Task: estimate the DFT (PBEsol) result for the (010) surface of VHf2NbC4 in C2/m (4.7 Å film).
Answer: surface energy γ 3.60 J/m²